Simulation summary

| Compound | Symmetry | Case | Method | Remark | Surface energy [J/m^2] |
|---|---|---|---|---|---|
| monoclinic Sc₂GaAlN₄ | C2/m, monoclinic | (010) slab, 7.7 Å thick | MACE-MPA-0 (machine-learned potential) | - | 2.13 |
| hexagonal NbPtGe | P6̄m2, hexagonal | (112̄0) slab, 8.6 Å thick | SevenNet-l3i5 (machine-learned potential) | - | 1.13 |
| CoCu | R-3m | (10-11) surface, 4.3 Å film | DFT (r2SCAN) | - | 2.15 |
| tetragonal RhPd₃ | I4/mmm, tetragonal | (100) slab, 3.9 Å thick | DFT (PBEsol) | - | 2.08 |
| monoclinic Rb₂SrSn₂Se₄ | C2/m, monoclinic | (010) slab, 8.4 Å thick | HISS | doubtful: it includes the strain energy of another functional's geometry | 0.23 |
| NbCoGe | Pnma | (010) surface, 5.6 Å film | DFT (r2SCAN) | - | 2.66 |
| half-Heusler MgPdSb | F-43m | (110) surface, 11.1 Å film | SevenNet-l3i5 (machine-learned potential) | - | 0.68 |
| monoclinic Pd₅Te | C2/m, monoclinic | (110) slab, 9.2 Å thick | hybrid DFT (HSE06) | doubtful: it includes the strain energy of another functional's geometry | 1.03 |
| orthorhombic ordered Hg₀.₄Zn₀.₆S | Imm2, orthorhombic | (010) slab, 9.9 Å thick | r2SCAN+SOC | doubtful: it includes the strain energy of another functional's geometry | 0.30 |
| cubic CrRuIrGa | F4̄3m, cubic | (110) slab, 6.3 Å thick | DFT (PBEsol) | not the ground state | 2.45 |
| rhombohedral ordered Hg₀.₆Zn₀.₄Te | R3m, rhombohedral | (112̄0) slab, 6.7 Å thick | N12 | doubtful: it includes the strain energy of another functional's geometry | 0.12 |
| trigonal CsGeBiBr₆ | P312, trigonal | (112̄0) slab, 3.6 Å thick | DFT (PBEsol) | - | 0.15 |
| tetragonal ZrTi₂Fe₃ | P4/mmm, tetragonal | (110) slab, 8.4 Å thick | BEEF-vdW | doubtful: it includes the strain energy of another functional's geometry | 2.27 |
| CaZrO3 | R3c | (11-20) surface, 11.3 Å film | MACE-MPA-0+D3(BJ) (machine-learned potential) | - | 1.42 |
| orthorhombic TiWB₂ | Amm2, orthorhombic | (110) slab, 6.6 Å thick | WC | doubtful: it includes the strain energy of another functional's geometry | 3.58 |
| monoclinic Ni₅Ge | C2/m, monoclinic | (100) slab, 7.4 Å thick | r2SCAN+rVV10 | doubtful: it includes the strain energy of another functional's geometry | 2.65 |
| rhombohedral Sc₄Pd₂Al | R3̄m, rhombohedral | (0001) slab, 22.0 Å thick | DFT (PBEsol) | - | 1.01 |
| trigonal Zr₄Sb₂AsP | P3̄m1, trigonal | (112̄0) slab, 5.7 Å thick | vdW-DF-C09 | doubtful: it includes the strain energy of another functional's geometry | 1.84 |
| hexagonal ScSH | P6̄m2, hexagonal | (112̄0) slab, 6.9 Å thick | HSE03 | doubtful: it includes the strain energy of another functional's geometry | 1.12 |
| rhombohedral KClF₂ | R3̄m, rhombohedral | (112̄0) slab, 6.5 Å thick | HSEsol | doubtful: it includes the strain energy of another functional's geometry | 0.16 |
| Pb4SSeTe2 | C2/m | (010) surface, 6.6 Å film | PET-MAD-S 1.6 (machine-learned potential) | - | 0.52 |
| CaCuO2 | Cmmm | (110) surface, 18.9 Å film | AM05 | doubtful: it includes the strain energy of another functional's geometry | 1.24 |
| MgZrPtPd | F-43m | (110) surface, 9.2 Å film | DFT (PBEsol) | - | 1.48 |
| cubic Sc₂CoGa | Fm3̄m, cubic | (110) slab, 9.0 Å thick | MACE-MPA-0 (machine-learned potential) | not the ground state | 1.15 |
| Y2Ge3 | Immm | (001) surface, 8.3 Å film | hybrid DFT (HSE06) | doubtful: it includes the strain energy of another functional's geometry | 1.81 |
| cubic IrPtSi | F4̄3m, cubic | (110) slab, 9.9 Å thick | vdW-DF | doubtful: it includes the strain energy of another functional's geometry | 1.83 |
| MgRuGa | I4mm | (110) surface, 6.7 Å film | HSEsol+SOC | doubtful: it includes the strain energy of another functional's geometry | 1.76 |
| Y3Ru2In | P4/mmm | (110) surface, 9.7 Å film | DFT (PBEsol) | - | 1.45 |
| Hf4ZrCo5 | P4/mmm | (110) surface, 8.8 Å film | r2SCAN+rVV10 | doubtful: it includes the strain energy of another functional's geometry | 2.42 |
| orthorhombic Sr₂GeN₂ | Cmce, orthorhombic | (110) slab, 4.8 Å thick | PET-OMAD-S (machine-learned potential) | - | 0.69 |
| rhombohedral Zr₂Ni₃Sn₂ | R3m, rhombohedral | (112̄0) slab, 10.9 Å thick | r2SCAN+rVV10 | doubtful: it includes the strain energy of another functional's geometry | 1.95 |
| tetragonal BeZnSn₂As₄ | I4̄, tetragonal | (100) slab, 14.3 Å thick | DFT-LDA | doubtful: it includes the strain energy of another functional's geometry | 0.97 |